Q: What does r2SCAN+rVV10 give for a free-standing (-101) film of 8 cation layers cut from monoclinic (P21/c) ZrO2 (with 1 × (O added as a peroxide) on each face per 35 Å² cell) (remark: not checked against measurements; the k-mesh can miss a band edge)?
A: The depth of the bulk conduction band minimum below the higher of the two surface vacuum levels is 4.05 eV and the depth of the bulk conduction band minimum below vacuum on the lower-vacuum-level side is 2.92 eV.

Q: What does r2SCAN+rVV10 on rev-vdW-DF2 geometries give for an ordered monolayer of the phosphonic acid C6H6F9O3P (R-PO(OH)2 → RPO3H* + H*, R = 1H,1H,2H,2H-perfluorohexyl, H* on a surface anion) on uncoated Cu2O(111) substrate (coverage 1.61 molecules nm⁻², 1 per surface cell) (remark: this kind of calculation missed its lab check; such changes were mostly too negative; a non-stoichiometric surface may be more stable; protons moved, so the layer isn't quite the equation's product; includes a rearrangement of the surface)?
A: The coating-induced vacuum level shift without band bending is -0.92 eV.